DFT results

monoclinic Pb3Te5Zn2 [Cm, #8] by GGA-PBEsol (remark: doubtful: the gap is so narrow that the bands may be inverted) -> conduction-band effective mass 0.29 m0
Sn2H2Cl4 [P21/c] by HSE (remark: doubtful) -> conduction-band effective mass 1.44 m0
alpha-B, +2.4% biaxial strain in the (11-20) plane by r²SCAN -> conduction-band effective mass 0.55 m0; vs observed: unstrained B (β-rhombohedral, R-3m): electron mass = 4.5 m_e
triclinic C16H11ClO [P1, #1], +1% biaxial strain in the (001) plane by r²SCAN+D3(BJ) (remark: doubtful) -> conduction-band effective mass 5.68 m0
trigonal Al2B6N5P3 [P3m1, #156] by DFT-LDA (remark: doubtful: the gap is so narrow that the bands may be inverted) -> conduction-band effective mass 0.67 m0
tetragonal F2OPb2 [P42/nmc, #137], on the lattice of Sn2OF2 by DFT-LDA -> conduction-band effective mass 0.44 m0
orthorhombic InS [Pnnm, #58], -3% uniaxial strain along [100] by TASK -> conduction-band effective mass 0.44 m0; vs observed: unstrained InS (orthorhombic, Pnnm): electron mass = 0.4 m_e
MgCN2 [R-3m] by HSE -> conduction-band effective mass 0.86 m0
tetragonal perovskite O3SrZr by GGA-PBEsol -> conduction-band effective mass 0.69 m0
orthorhombic Cl2O2Se [Fdd2, #43], at 8 GPa by BLYP+D3(BJ) (remark: doubtful: it relaxed to a cell whose proportions differ from the given one's by over 8%) -> conduction-band effective mass 0.45 m0
orthorhombic HfO2 [Pbcn, #60], -1.5% uniaxial strain along [001] by GGA-PBEsol -> conduction-band effective mass 0.98 m0
Ga2Al3AsSb4 [Cm], -2% uniaxial strain along [010] by HLE17 -> conduction-band effective mass 0.06 m0
monoclinic AlAsGa2In2P4 [Cm, #8] by GGA-PBEsol -> conduction-band effective mass 0.09 m0
orthorhombic Cu2MnS4Sn [Fmm2, #42] by HSE -> conduction-band effective mass 0.24 m0
half-Heusler HfPbPt by GLLB-SC -> conduction-band effective mass 0.60 m0
Na2H4InO4Br [P4/nmm], on the lattice of Na2H4InO4Cl by HSE -> conduction-band effective mass 0.42 m0
tetragonal GeO4Si [P-421m, #113] by r²SCAN -> conduction-band effective mass 0.37 m0
demicheleite-(Cl) (BiSCl) [Pnma] by AM05 -> conduction-band effective mass 0.71 m0
Ga2STe2 [Imm2] by GGA-PBEsol -> conduction-band effective mass 0.29 m0
trigonal Mo2S7TeW2 [P3m1, #156], +1.6% uniaxial strain along [11-20], other dimensions held by GFN1-xTB (tight binding) -> conduction-band effective mass 0.56 m0
trigonal Cd3Pb3SSe5 [P3m1, #156] by DFT-LDA (remark: doubtful: the gap is so narrow that the bands may be inverted) -> conduction-band effective mass 0.18 m0
monoclinic Al2S4Te [C2/m, #12], +1.5% shear strain between [010] and [100] by r²SCAN+D3(BJ) -> conduction-band effective mass 0.43 m0
rhombohedral S2Sn [R-3m, #166] by rev-vdW-DF2 -> conduction-band effective mass 0.43 m0
WZ AlAs, +2% uniaxial strain along [0001], other dimensions held by GGA-PBEsol -> conduction-band effective mass 0.29 m0; vs observed: unstrained AlAs (zinc blende, F-43m): electron mass = 0.71 m_e (density-of-states)
orthorhombic Bi2O6W [Aea2, #41] by r²SCAN (remark: doubtful) -> conduction-band effective mass 2.21 m0
BaPb2Te3 [P-3m1], -0.5% biaxial strain in the (0001) plane by GGA-PBEsol -> conduction-band effective mass 0.17 m0
monoclinic O6ThTiZr [Cm, #8], +0.8% uniaxial strain along [100] by GGA-PBEsol (remark: doubtful) -> conduction-band effective mass 3.36 m0
tetragonal MgO4Sn3 [P4mm, #99] by r²SCAN+D3(BJ) -> conduction-band effective mass 0.46 m0
monoclinic C5H4Br2OS2 [C2/c, #15], at 3 GPa by HLE16 -> conduction-band effective mass 1.62 m0
pyrochlore-type In2O7Si2, at 5 GPa by GGA-PBEsol -> conduction-band effective mass 0.28 m0
orthorhombic Al4Ga2LuP7 [Imm2, #44] by r²SCAN -> conduction-band effective mass 1.90 m0
orthorhombic GeHgLi2S2Se2 [Fmm2, #42], +2% biaxial strain in the (001) plane, other dimensions held by GGA-PBEsol -> conduction-band effective mass 0.16 m0